La5AuSn2 (No. 55) by WC => electronic density of states near the Fermi level (within about 0.4 eV) 1.046 states/eV per atom
PtNi3Si5 (P3m1) by HSE06 => electronic density of states near the Fermi level (within about 0.4 eV) 0.236 states/eV per atom
Mg4LaCu (No. 189), neutral magnesium antisite on the lanthanum site (MgLa), 54 atoms per supercell by LDA => electronic density of states near the Fermi level (within about 0.4 eV) 0.632 states/eV per atom
Mg8Pt2Bi3 (No. 65), neutral platinum vacancy (VPt), 26 atoms per supercell by r²SCAN => electronic density of states near the Fermi level (within about 0.4 eV) 0.322 states/eV per atom
HfSi2 (C2/c), Pb substituting for Si (next to 6 Hf and 2 Si), 1 in 20 by r²SCAN => electronic density of states near the Fermi level (within about 0.4 eV) 0.258 states/eV per atom
BaPtZn (No. 194), neutral platinum vacancy (VPt), 24 atoms per supercell by r²SCAN => electronic density of states near the Fermi level (within about 0.4 eV) 0.446 states/eV per atom
CoNi3Si4 (No. 26) by GGA-PBEsol => electronic density of states near the Fermi level (within about 0.4 eV) 0.285 states/eV per atom
Sc8Ru2Al (Cm), Zr substituting for Sc (5-fold site), 1 in 24 by OFR2 => electronic density of states near the Fermi level (within about 0.4 eV) 0.854 states/eV per atom
Sn2GeSi (P63mc), neutral Si-on-Sn antisite (next to 1 Si and 3 Sn), 32-atom cell by revTPSS => electronic density of states near the Fermi level (within about 0.4 eV) 0.214 states/eV per atom
Ba2Sn2S3O3 (Fmmm) by AM05 (remark: doubtful) => electronic density of states near the Fermi level (within about 0.4 eV) 0.336 states/eV per atom
Cd4HgO5 (No. 12), sulfur-on-oxygen substitution (SO) (next to 6 Cd), site fraction 1/15 by GGA-PBEsol => electronic density of states near the Fermi level (within about 0.4 eV) 0.298 states/eV per atom
ZrRuAl (P31m), Zn substituting for Al, 1 in 9 by optB88-vdW => electronic density of states near the Fermi level (within about 0.4 eV) 0.700 states/eV per atom
NaZr2TiF11 (C2/m), neutral F vacancy (site 2 of 5), 30-atom cell by GGA-PBEsol => electronic density of states near the Fermi level (within about 0.4 eV) 0.322 states/eV per atom, spin polarisation of the electronic states near the Fermi level 85.71 %, total magnetization of the cell 3 Bohr magnetons, largest atomic spin magnetic moment 1.101 Bohr magnetons
rocksalt ScS (No. 225) by GGA-PBEsol => electronic density of states near the Fermi level (within about 0.4 eV) 0.534 states/eV per atom
Ta2W4CN5 (No. 156), neutral carbon vacancy (VC), 48 atoms per supercell by r²SCAN => electronic density of states near the Fermi level (within about 0.4 eV) 0.317 states/eV per atom
AgO (No. 15) by SOGGA11 => electronic density of states near the Fermi level (within about 0.4 eV) 0.241 states/eV per atom
Sc2Ga2Al (P4/mbm), neutral Ga vacancy, 30-atom cell by HSE06 => electronic density of states near the Fermi level (within about 0.4 eV) 0.361 states/eV per atom
Hf2TiSe3Te3 (No. 156), antimony-on-tellurium substitution (SbTe) (site 1 of 3), site fraction 1/12 by rVV10 => electronic density of states near the Fermi level (within about 0.4 eV) 0.337 states/eV per atom
Zr2Ti3VC6 (No. 123) by AM05 => electronic density of states near the Fermi level (within about 0.4 eV) 0.285 states/eV per atom
Ce2NiGa10 (No. 139) by GGA-PBEsol => electronic density of states near the Fermi level (within about 0.4 eV) 1.517 states/eV per atom, largest atomic spin magnetic moment 0.606 Bohr magnetons
Sc5CO5 (C2/m) by HSEsol => electronic density of states near the Fermi level (within about 0.4 eV) 0.152 states/eV per atom
NbWCo4 (No. 164), neutral tungsten antisite on the niobium site (WNb), 36 atoms per supercell by r2SCAN+rVV10 => electronic density of states near the Fermi level (within about 0.4 eV) 1.405 states/eV per atom
MgZr2Pt (No. 99) by vdW-DF3-opt2 => electronic density of states near the Fermi level (within about 0.4 eV) 0.594 states/eV per atom
TiWCo4 (P-6m2), neutral Co vacancy (site 3 of 3), 36-atom cell by r²SCAN => electronic density of states near the Fermi level (within about 0.4 eV) 1.174 states/eV per atom, spin polarisation of the electronic states near the Fermi level -19.35 %, total magnetization of the cell 32.26 Bohr magnetons, largest atomic spin magnetic moment 1.612 Bohr magnetons